Computed values

crystal & space group & functional & result \\
\hline
rhombohedral Ba$_{3}$TaO$_{8}$As & R3m & r²SCAN & D$_{calc}$ 6.10 g/cc; energy relative to competing phases 37 meV atom⁻¹; cohesive energy per atom 5.92 eV atom⁻¹ \\
monoclinic NiCuS$_{6}$ & P2/m & r2SCAN+rVV10 & D$_{calc}$ 3.87 g/cc; cohesive energy per atom 3.64 eV atom⁻¹; N(E$_{F}$) 0.42 per eV per atom \\